optB88-vdW//rev-vdW-DF2 predicts that the reaction Rh(acac)(cod)* → Rh(cyclo[CH2CH2CHCHCH2CHCHCH])(acac)* + H* on Rh(111) precovered with 15.9 Zn per nm² (1.57 nm² cell, acac: acetylacetonate, cod: 1,5-cyclooctadiene) (remark: the same calculation in rev-vdW-DF2 missed its lab check on clean surfaces' barriers) has an activation barrier relative to the adsorbed reactant of 1.60 eV and an apparent activation energy relative to the gas-phase reactant of 0.51 eV.